DFT results

According to r2SCAN meta-GGA, a K–C defect pair (K_i–C_O) in low quartz (SiO2) (net magnetization 2 μB (q = +1), 1 μB (q = 0), metastable geometry for q = +1) (remark: one vibration describes it poorly; from an extrapolated curve; such values missed their lab check) has a S (q = +1, from the q = 0 geometry) of 56.
According to HSE06 hybrid DFT, a Si–As defect pair (Si_i–As_Si) in diamond cubic Si (total spin moment of 1 μB in the 0 charge state and 0 μB in the -1 charge state) (remark: it has rearranged away from the named sites; one vibration describes it poorly; such values missed their lab check) has a S (q = 0, from the q = -1 geometry) of 15, an energy of the effective phonon mode at charge 0, 1D configuration coordinate for the 0/-1 transition of 10 meV, a S (q = -1, from the q = 0 geometry) of 11 and an energy of the effective phonon mode at charge -1, 1D configuration coordinate for the 0/-1 transition of 9 meV.
According to HISS, the O self-interstitial in beta-Ga2O3 [C2/m] (net magnetization 0 μB (q = 0), 1 μB (q = -1), metastable geometry for q = 0) (remark: a lower electronic state was found; one charge is never the lowest (negative U); one vibration describes it poorly; such values missed their lab check) has a S (q = 0, from the q = -1 geometry) of 93, an energy of the effective phonon mode at charge 0, 1D configuration coordinate for the 0/-1 transition of 34 meV and an energy of the effective phonon mode at charge -1, 1D configuration coordinate for the 0/-1 transition of 36 meV.
According to HISS, an oxygen–hafnium divacancy (V_O–V_Hf) in monoclinic HfO2 (at the O site with 3 Hf neighbors (average distance 2.08 Å), spin moment 0 μB in the 0 charge state and 1 μB in the -1 charge state, with the 0 charge state in a metastable structure) (remark: a lower electronic state was found; one charge is never the lowest (negative U); one vibration describes it poorly; such values missed their lab check) has a S (q = 0, from the q = -1 geometry) of 41, an energy of the effective phonon mode at charge 0, 1D configuration coordinate for the 0/-1 transition of 92 meV, a S (q = -1, from the q = 0 geometry) of 120 and an energy of the effective phonon mode at charge -1, 1D configuration coordinate for the 0/-1 transition of 34 meV.
At the HSE06 hybrid DFT level, a P dopant on a Si site in sinoite (Si2N2O) (total spin moment of 1 μB in the 0 charge state and 0 μB in the -1 charge state) (remark: one charge is never the lowest (negative U); it has rearranged away from the named sites; one vibration describes it poorly; such values missed their lab check) shows a S (q = 0, from the q = -1 geometry) of 42, an energy of the effective phonon mode at charge 0, 1D configuration coordinate for the 0/-1 transition of 57 meV, a S (q = -1, from the q = 0 geometry) of 54, an energy of the effective phonon mode at charge -1, 1D configuration coordinate for the 0/-1 transition of 41 meV and a FWHM at 0 K of the luminescence from hole capture by a centre of charge -1 of 0.48 eV.
At the HSE06 hybrid DFT level, a zirconium–oxygen divacancy (V_Zr–V_O) in ordered Hf0.5Zr0.5O2 [Pc] (O site, 2 Hf + 1 Zr neighbours at a mean 2.11 Å, net moment 0 μB at charge +2 and 1 μB at charge +1, metastable form at charge +2) (remark: a lower electronic state was found; one charge would lose its carrier to a band; one vibration describes it poorly; such values missed their lab check) shows a S (q = +2, from the q = +1 geometry) of 48, an energy of the effective phonon mode at charge +2, 1D configuration coordinate for the +2/+1 transition of 18 meV, a S (q = +1, from the q = +2 geometry) of 50, an energy of the effective phonon mode at charge +1, 1D configuration coordinate for the +2/+1 transition of 32 meV and a PL FWHM (0 K, electron capture, initial charge +2) of 0.43 eV.
At the r2SCAN meta-GGA level, a vacancy–Te defect pair (V_As–Te_As) in zinc-blende GaAs (total spin moment of 1 μB in the +1 charge state and 0 μB in the 0 charge state) (remark: one charge is never the lowest (negative U); one vibration describes it poorly; from an extrapolated curve; such values missed their lab check) shows a S (q = +1, from the q = 0 geometry) of 44.